DFT-PBE run on GaAlBAs3 (C2221, #20), Hg-on-B substitution, substitution level 1/4 finished: calculated gap between filled and empty levels = 0.000 eV
DFT-PBEsol run on indium monoiodide, (010)-oriented slab, ~12 Å thick, outermost In replaced by Tl finished: mean distance to the nearest neighbour = 3.233 Å, height between the outermost atoms = 9.987 Å, distance from a replaced site to the nearest atom of the rest of the film = 3.227 Å
WC run on yttrium sesquioxide, (0001)-oriented slab, ~10 Å thick, outermost Y replaced by Ga finished: ionization potential = 6.50 eV
rev-vdW-DF2 run on GeSb2SeTe3 (R3m), sheet, 1 layer (remark: doubtful) finished: ionization potential = 5.98 eV
DFT-r2SCAN run on Cs2PtC2 (P-3m1), (11-20) surface, 5.8 Å film finished: electron affinity = 0.31 eV
PET-MAD-S 1.6 (machine-learned potential) run on cubic disilver oxide (111) surface, film 8.3 angstroms in thickness finished: surface energy = 0.66 J/m²
DFT-PBEsol run on Zn4S3Se (11-20) surface (P3m1, #156), film 7.7 angstroms in thickness finished: mean distance to the nearest neighbour = 2.281 Å, distance between the film's outermost nuclei = 6.506 Å, shortest distance between two atoms = 2.236 Å
optB88-vdW run on Ge2P2Te (P-3m1, #164), ultrathin sheet, N = 2 layers finished: work function = 5.26 eV
r²SCAN+rVV10 run on V2Mo8Ge3Si3 (C2, #5), neutral Mo monovacancy (9-fold site), 32 atoms per supercell, pure elements as reference (remark: doubtful: it includes the strain energy of another functional's geometry) finished: defect formation energy = 1.72 eV
DFT-r2SCAN run on CaLiAs (P-62m), (10-10) surface, 12.4 Å film finished: electron affinity = 1.88 eV
DFT-PBEsol run on Ti2CoCuSb2 (11-20) surface (R3m, #160), film 4.2 angstroms in thickness finished: surface energy = 1.35 J/m²
DFT-r2SCAN run on In2Ga4P2Sb3As (P1, #1) finished: energy of formation = -0.32 eV per atom